DFT results

formula & symmetry & theory & DOS at the Fermi level (SOC included) [per eV per atom] \\
\hline
CoPdPt & C2/m & r2SCAN & 0.78 \\
Ca$_{2}$Pt$_{4}$Sn$_{3}$ & Cmce & r2SCAN & 0.44 \\
Cs$_{3}$PaSe$_{6}$Y$_{2}$ & C2/m & r2SCAN+rVV10 & 0.56 \\
AlO$_{6}$PtTe & P4$_{2}$nm & r2SCAN & 0.27 \\